DFT results

Q: What does r2SCAN+rVV10 give for CuGdBaTe3 (Cmcm)?
A: The electron effective mass mn* (density of states) is 0.65 mₑ, the NC (300 K) is 1.3e+19 per cm³, the spacing of the two lowest conduction bands in the spin channel of the CBM is 0.45 eV, the effective hole mass is 0.52 mₑ, the valence band DOS mass is 0.59 mₑ and the valence band effective density of states Nv at 300 K is 1.1e+19 per cm³.

Q: What does DFT (r2SCAN) give for Mg4Bi2O9 (P-3c1)?
A: The electron effective mass mn* (density of states) is 0.33 mₑ, the NC (300 K) is 4.8e+18 per cm³, the energy separation between the two lowest conduction bands is 0.67 eV, the effective hole mass is 4.6 mₑ, the valence band DOS mass is 10 mₑ and the valence band effective density of states Nv at 300 K is 8.1e+20 per cm³.

Q: What does DFT (r2SCAN) give for U2LaCs3O9 (P-3m1)?
A: The electron effective mass mn* (density of states) is 32 mₑ, the NC (300 K) is 4.6e+21 per cm³, the energy separation between the two lowest conduction bands is 0.00 eV, the effective hole mass is 1.2 mₑ, the valence band DOS mass is 2.3 mₑ and the valence band effective density of states Nv at 300 K is 8.6e+19 per cm³.

Q: What does r2SCAN+U give for Ta2NiCa2O8 (C2/c)?
A: The electron effective mass mn* (density of states) is 2.9 mₑ, the NC (300 K) is 1.3e+20 per cm³, the spacing of the two lowest conduction bands in the spin channel of the CBM is 0.04 eV, the ΔE from CBM to opposite-spin CBM is 0.57 eV, the effective hole mass is 4.6 mₑ and the valence band DOS mass is 4.1 mₑ.

Q: What does r2SCAN+U give for Y3MnO6 (Cmc21)?
A: The electron effective mass mn* (density of states) is 18 mₑ, the NC (300 K) is 2e+21 per cm³, the spacing of the two lowest conduction bands in the spin channel of the CBM is 1.82 eV, the effective hole mass is 7.5 mₑ, the valence band DOS mass is 6.4 mₑ and the valence band effective density of states Nv at 300 K is 4e+20 per cm³.

Task: estimate the DFT (r2SCAN) result for HgLiRbF6 (P312).
Answer: electron effective mass mn* (density of states) 7.4 mₑ, NC (300 K) 5.1e+20 per cm³, spacing of the two lowest conduction bands in the spin channel of the CBM 0.08 eV, ΔE from CBM to opposite-spin CBM 4.42 eV, effective hole mass 24 mₑ and valence band DOS mass 17 mₑ

Task: estimate the r2SCAN+rVV10 result for K4Y3ScS8 (R-3m).
Answer: electron effective mass mn* (density of states) 0.80 mₑ, NC (300 K) 1.8e+19 per cm³, energy separation between the two lowest conduction bands 0.05 eV, effective hole mass 0.86 mₑ, valence band DOS mass 1.7 mₑ and valence band effective density of states Nv at 300 K 5.4e+19 per cm³

Task: estimate the r2SCAN+rVV10 result for CeNaCsSe3 (P2_1/m).
Answer: electron effective mass mn* (density of states) 29 mₑ, NC (300 K) 3.8e+21 per cm³, energy separation between the two lowest conduction bands 0.00 eV, effective hole mass 4.7 mₑ, valence band DOS mass 4.6 mₑ and valence band effective density of states Nv at 300 K 2.5e+20 per cm³

Task: estimate the DFT (r2SCAN) result for Cu3TaSe3S (R3m).
Answer: electron effective mass mn* (density of states) 2.7 mₑ, NC (300 K) 1.1e+20 per cm³, energy separation between the two lowest conduction bands 0.46 eV, effective hole mass 0.90 mₑ, valence band DOS mass 1.1 mₑ and valence band effective density of states Nv at 300 K 2.9e+19 per cm³

Q: What does DFT (r2SCAN) give for Sr2BaO3 (P-3m1)?
A: The electron effective mass mn* (density of states) is 1.3 mₑ, the NC (300 K) is 3.7e+19 per cm³, the energy separation between the two lowest conduction bands is 2.10 eV, the effective hole mass is 1.8 mₑ, the valence band DOS mass is 7.4 mₑ and the valence band effective density of states Nv at 300 K is 5e+20 per cm³.

Task: estimate the r2SCAN+rVV10 result for demicheleite-(Cl) (BiSCl) (Pnma).
Answer: electron effective mass mn* (density of states) 1.1 mₑ, NC (300 K) 2.9e+19 per cm³, energy separation between the two lowest conduction bands 0.39 eV, effective hole mass 0.94 mₑ, valence band DOS mass 1.5 mₑ and valence band effective density of states Nv at 300 K 4.8e+19 per cm³

Task: estimate the DFT (r2SCAN) result for Bi2SrO4 (I4_1).
Answer: electron effective mass mn* (density of states) 3.2 mₑ, NC (300 K) 1.4e+20 per cm³, energy separation between the two lowest conduction bands 0.46 eV, effective hole mass 2.6 mₑ, valence band DOS mass 7.9 mₑ and valence band effective density of states Nv at 300 K 5.5e+20 per cm³

Task: estimate the r2SCAN+rVV10 result for Ga3Cu3Te4Se2 (Cc).
Answer: electron effective mass mn* (density of states) 0.086 mₑ, NC (300 K) 6.3e+17 per cm³, energy separation between the two lowest conduction bands 0.49 eV, effective hole mass 0.51 mₑ, valence band DOS mass 0.82 mₑ and valence band effective density of states Nv at 300 K 1.8e+19 per cm³

Q: What does r2SCAN+rVV10 give for C12H7BrN2O2S (P-1)?
A: The electron effective mass mn* (density of states) is 7.0 mₑ, the NC (300 K) is 4.7e+20 per cm³, the energy separation between the two lowest conduction bands is 0.13 eV, the effective hole mass is 13 mₑ, the valence band DOS mass is 11 mₑ and the valence band effective density of states Nv at 300 K is 9e+20 per cm³.

Task: estimate the r2SCAN+rVV10 result for C12H11NO2 (P-1).
Answer: electron effective mass mn* (density of states) 6.0 mₑ, NC (300 K) 3.7e+20 per cm³, energy separation between the two lowest conduction bands 0.33 eV, effective hole mass 9.5 mₑ, valence band DOS mass 12 mₑ and valence band effective density of states Nv at 300 K 1.1e+21 per cm³

Q: What does r2SCAN+rVV10 give for AgGeCl3 (R3c)?
A: The electron effective mass mn* (density of states) is 4.1 mₑ, the NC (300 K) is 2.1e+20 per cm³, the energy separation between the two lowest conduction bands is 0.06 eV, the effective hole mass is 1.4 mₑ, the valence band DOS mass is 1.3 mₑ and the valence band effective density of states Nv at 300 K is 3.9e+19 per cm³.

Task: estimate the r2SCAN+rVV10 result for PuMgRbCl6 (P-31c).
Answer: electron effective mass mn* (density of states) 13 mₑ, NC (300 K) 1.2e+21 per cm³, spacing of the two lowest conduction bands in the spin channel of the CBM 0.00 eV, ΔE from CBM to opposite-spin CBM 1.66 eV, valence band DOS mass 24 mₑ and valence band effective density of states Nv at 300 K 2.9e+21 per cm³

Task: estimate the DFT (r2SCAN) result for CeLiNaS3 (P2_1/m).
Answer: electron effective mass mn* (density of states) 28 mₑ, NC (300 K) 3.7e+21 per cm³, energy separation between the two lowest conduction bands 0.00 eV, effective hole mass 1.8 mₑ, valence band DOS mass 4.9 mₑ and valence band effective density of states Nv at 300 K 2.7e+20 per cm³

Q: What does DFT (r2SCAN) give for CdAlNpO6 (P-31c)?
A: The electron effective mass mn* (density of states) is 14 mₑ, the NC (300 K) is 1.4e+21 per cm³, the energy separation between the two lowest conduction bands is 0.00 eV, the effective hole mass is 1.6 mₑ, the valence band DOS mass is 3.6 mₑ and the valence band effective density of states Nv at 300 K is 1.7e+20 per cm³.

Q: What does r2SCAN+U give for Li2CoC2O6 (P2_1/c)?
A: The electron effective mass mn* (density of states) is 25 mₑ, the NC (300 K) is 3.2e+21 per cm³, the spacing of the two lowest conduction bands in the spin channel of the CBM is 0.97 eV, the effective hole mass is 27 mₑ, the valence band DOS mass is 15 mₑ and the valence band effective density of states Nv at 300 K is 1.4e+21 per cm³.

Q: What does DFT (r2SCAN) give for NpUAc2O8 (P-1)?
A: The electron effective mass mn* (density of states) is 11 mₑ, the NC (300 K) is 9.1e+20 per cm³, the spacing of the two lowest conduction bands in the spin channel of the CBM is 0.00 eV, the ΔE from CBM to opposite-spin CBM is 0.32 eV, the effective hole mass is 32 mₑ and the valence band DOS mass is 14 mₑ.

Task: estimate the r2SCAN+rVV10 result for C18H12BrNO3 (P1).
Answer: electron effective mass mn* (density of states) 19 mₑ, NC (300 K) 2e+21 per cm³, energy separation between the two lowest conduction bands 0.04 eV, effective hole mass 20 mₑ, valence band DOS mass 8.5 mₑ and valence band effective density of states Nv at 300 K 6.2e+20 per cm³

Task: estimate the DFT (r2SCAN) result for VNbO5 (P4/nmm).
Answer: electron effective mass mn* (density of states) 2.0 mₑ, NC (300 K) 7e+19 per cm³, energy separation between the two lowest conduction bands 1.27 eV, effective hole mass 2.1 mₑ, valence band DOS mass 3.7 mₑ and valence band effective density of states Nv at 300 K 1.8e+20 per cm³

Q: What does r2SCAN+rVV10 give for Li2PdO6H6 (P-3)?
A: The electron effective mass mn* (density of states) is 4.7 mₑ, the NC (300 K) is 2.6e+20 per cm³, the energy separation between the two lowest conduction bands is 0.02 eV, the effective hole mass is 3.5 mₑ, the valence band DOS mass is 6.2 mₑ and the valence band effective density of states Nv at 300 K is 3.9e+20 per cm³.